Tb₄Mg₃Co₂ [P2/m] was studied in r2SCAN meta-GGA, where its formation energy from the elements equals -0.12 eV per atom.
Within r2SCAN meta-GGA, MgIn8Sn2 [P4/mmm] is found to have an interband contribution to ε2 at 3 eV of 5.3 and an interband contribution to ε2 at 5 eV of 1.1.
Within HSE06 hybrid DFT, Ca₂MgBr₆ [C2/m] is found to have a calculated band gap of 5.39 eV.
Ni₂GeP [Pnma] was studied in r2SCAN meta-GGA, where its worst-axis ρ0λ equals 22.9 ×10⁻¹⁶ Ω m².
Nb4Fe2C [Fd-3m] was studied in r2SCAN meta-GGA, where its mean atomic volume equals 14.5 Å^3/atom.
Within r2SCAN+rVV10, Rb₂La₂TiS₆ [C2/m] is found to have an electron density-of-states effective mass of 3.6 m_e, a CB effective density of states at 300 K of 1.7e+20 cm⁻³, an energy separation to the next conduction band of 0.03 eV, a hole mass of 2.2 m_e, a density-of-states mass md* for holes of 3.5 m_e and a VB effective density of states at 300 K of 1.7e+20 cm⁻³.
Within r2SCAN+U, AcCoSbO₆ [C2] is found to have a CBM effective mass of 24.00 m_e.
KUBr₆ [C2/m] was studied in r2SCAN+rVV10, where its distance to the convex hull equals 0.0 meV per atom, its cohesion energy equals 3.56 eV per atom, its density equals 4.34 g/cm3 and its formation enthalpy with spin-orbit coupling equals -1.596 eV per atom.